{"formula": "Sn4SSe3", "sg": "Pmmm, no. 47", "xc": "r2SCAN+SOC", "volume per atom [Å³ per atom]": 26.4}
{"formula": "HPbSeCl", "sg": "C2/m, no. 12", "xc": "r2SCAN+rVV10", "minimum optical phonon frequency ω_min at the Γ point (imaginary modes negative) [cm^-1]": 31.05}